With HSE06 on r2SCAN geometries, we obtain for an O atom (bonded to 1 In, 1 Ga and 1 Zn; 3.26 Å from the defect) at an O vacancy (charge +2; the missing O was bonded to 1 In, 1 Ga and 1 Zn; nearest metals Zn at 2.4 Å, In at 2.5 Å, Ga at 2.7 Å, Zn at 3.0 Å and In at 3.2 Å) in amorphous InGaZnO4 of low density (5.53 g/cm³) (remark: such values missed their lab check; a learned potential made the glass) a ¹⁷O NMR quadrupolar coupling parameter C_Q of 5.82 MHz.